Formula & Space group & Theory & Magnetisation [T] & Spin polarisation at Fermi level [%] \\
\hline
Ba2 Ni1 O6 Ru1 & Fm3̄m & r²SCAN+U & 0.36 & 100 \\
Ni2 Pd1 & Pnma & DFT-r2SCAN & 0.59 & -77 \\